Calculated properties

Calculations on tetragonal Ba2TiSnO6 [P4/mmm] ((001) biaxial strain, ε∥ = +3%, ε⊥ = 0) with DFT (PBEsol) yield an average distance from each atom to its closest neighbor of 2.204 angstrom, a shortest Ti–neighbor distance in the first coordination shell of 1.944 angstrom and a longest Ti–neighbour distance in the first coordination sphere of 2.095 angstrom.
With DFT (PBE), we obtain for a sheet of GaTe an average distance from each atom to its closest neighbor of 2.587 angstrom, a vertical height h between the lowest and highest atoms of 5.018 angstrom, an a-axis length of 4.133 angstrom and a mean Te-site bond distance (CN = 3) of 2.705 angstrom.
Calculations on tetragonal Ta2CN [P4/nmm] ((100) biaxial strain, ε∥ = +3%, ε⊥ = 0) with DFT (PBE) yield an average distance from each atom to its closest neighbor of 2.229 angstrom, a shortest C–neighbor distance in the first coordination shell of 2.208 angstrom and a longest C–neighbour distance in the first coordination sphere of 2.256 angstrom.
Calculations on perovskite HgTiO3 [R-3c] (uniaxial ε_[1-100] = +2%, ε⊥ = 0) with DFT (PBEsol) yield an average distance from each atom to its closest neighbor of 2.035 angstrom, a shortest O–neighbor distance in the first coordination shell of 1.977 angstrom and a longest O–neighbour distance in the first coordination sphere of 2.000 angstrom.